Simulation summary

Crystal  Symmetry  Case  Theory  Remark  Lowest zone-center optical phonon frequency (negative if imaginary) [cm^-1]
orthorhombic La2Pd2AlInGa4  Pmm2  -  HSE06 hybrid DFT  -  55.96
hexagonal Ta5Sb  P-62m  -  SevenNet-l3i5 (machine-learned potential)  -  38.47
In4AlSb2As3  R3m  -  MACE-MPA-0 (machine-learned potential)  -  27.91
trigonal Ga5Al3Se7S  P3m1  -  PET-OMat-S+D3(BJ) (machine-learned potential)  -  13.37
hexagonal UNi2Al3  P6/mmm  -  MACE-MPA-0 (machine-learned potential)  not the ground state  113.5
tetragonal CrCo7  P4/mmm  -  MEAM (force field)  -  120.3
monoclinic Ti4PbSiN2  P2/m  -  PET-OMAD-S (machine-learned potential)  -  41.32
tetragonal La5Ag2Sn  I4/mcm  -  PET-OMat-S (machine-learned potential)  -  28.04
Hf2Co3NiSi4  P-4m2  -  DFT-LDA  -  90.63
Ni2Mn  P-3m1  -  r2SCAN meta-GGA  not the ground state; doubtful  142.3
orthorhombic Pt5Cu  Cmmm  -  SevenNet-l3i5 (machine-learned potential)  -  93.67
cubic Pb4SO3  P-43m  -  MACE-MPA-0 (machine-learned potential)  -  -116.9
trigonal Pb2MnZnO2SeS  P3m1  -  MACE-MPA-0 (machine-learned potential)  -  10.30
InGa5Sb3As3  Pmm2  -  GGA-PBEsol  -  37.47
tetragonal CaRuO4  I41/a  -  SevenNet-0 (machine-learned potential)  not the ground state  111.3
La2In2O4I3Br  I4mm  -  MACE-MPA-0+D3(BJ) (machine-learned potential)  -  -48.76
hexagonal UAu2  P6/mmm  -  GGA-PBEsol  not the ground state  68.37
monoclinic Hf2VWC4  C2/m  -  SevenNet-0 (machine-learned potential)  -  65.63
rhombohedral Ni2AuIn4  R-3m  -  SevenNet-0 (machine-learned potential)  -  54.12
O3-sodium cobalt oxide  R-3m  under uniaxial strain of -0.5% in the [1-100] direction  GGA-PBEsol  -  198.5
orthorhombic Y2Ni3  Cmce  -  SevenNet-0 (machine-learned potential)  -  60.84
orthorhombic Co5PtPdNi3  Amm2  -  EAM (force field)  -  91.61
CaGe2S3  P-3m1  -  GGA-PBEsol  -  19.41
rhombohedral Cu6Sn  R-3m  -  PET-OMat-S (machine-learned potential)  -  78.07